{"formula": "ScTiMn4", "sg": "No. 123", "xc": "LDA", "density of states within about 0.2 eV of the Fermi level [states/eV per atom]": 1.239, "largest spin moment on one atom [μB]": 0.000}
{"formula": "Sr2AuZn", "sg": "P21/m", "case": "+1.5% biaxial strain in the (001) plane, other dimensions held", "xc": "GGA-PBEsol", "density of states within about 0.2 eV of the Fermi level [states/eV per atom]": 0.662, "energy relative to the unstrained cell [meV/atom]": 2.861, "mean in-plane stress, positive in tension [GPa]": 1.069}
{"formula": "Zn2SnGeAsSb3", "sg": "P1", "case": "at 1 GPa", "xc": "GGA-PBEsol", "density of states within about 0.2 eV of the Fermi level [states/eV per atom]": 0.028}
{"formula": "SmAgAuGa2", "sg": "P4/nmm", "xc": "GGA-PBEsol", "remark": "doubtful", "density of states within about 0.2 eV of the Fermi level [states/eV per atom]": 2.853}
{"formula": "Ce4Pt3AuIn2", "sg": "No. 38", "xc": "WC", "density of states within about 0.2 eV of the Fermi level [states/eV per atom]": 1.911}
{"formula": "Zr2Ag2Mg3Sn", "sg": "Fmmm", "xc": "HSE", "density of states within about 0.2 eV of the Fermi level [states/eV per atom]": 0.487}
{"formula": "Ru4CoAu4", "sg": "No. 139", "xc": "PBEsol+SOC", "density of states within about 0.2 eV of the Fermi level [states/eV per atom]": 1.224, "largest spin moment on one atom [μB]": 1.880, "largest orbital moment on one atom, in size [μB]": 0.112}
{"formula": "Fe4Cd3Ge", "sg": "P4/mmm", "xc": "TM", "density of states within about 0.2 eV of the Fermi level [states/eV per atom]": 0.855, "spin polarisation near the Fermi level [%]": -48.13, "largest spin moment on one atom [μB]": 2.657}
{"formula": "Pt7Al", "sg": "No. 225", "case": "under uniaxial strain of +3% in the [111] direction", "xc": "SCAN+rVV10", "remark": "doubtful: the average over energy may be far from the value at the Fermi level itself, and can even change the other way", "density of states within about 0.2 eV of the Fermi level [states/eV per atom]": 0.991}
{"formula": "Sc2Fe2CoAl", "sg": "No. 12", "xc": "r²SCAN", "density of states within about 0.2 eV of the Fermi level [states/eV per atom]": 0.609, "spin polarisation near the Fermi level [%]": -5.53, "largest spin moment on one atom [μB]": 2.203}
{"formula": "LaY2Co4Ga2", "sg": "C2/m", "case": "+2.25% uniaxial strain along [001], other dimensions held", "xc": "GGA-PBEsol", "density of states within about 0.2 eV of the Fermi level [states/eV per atom]": 0.926, "spin polarisation near the Fermi level [%]": -9.47, "largest spin moment on one atom [μB]": 0.497, "energy relative to the unstrained cell [meV/atom]": 3.738, "uniaxial stress, positive in tension [GPa]": 3.173}
{"formula": "CoAgBi6", "sg": "No. 148", "case": "same cell size and shape as CoAgSn6", "xc": "HSE", "density of states within about 0.2 eV of the Fermi level [states/eV per atom]": 0.469}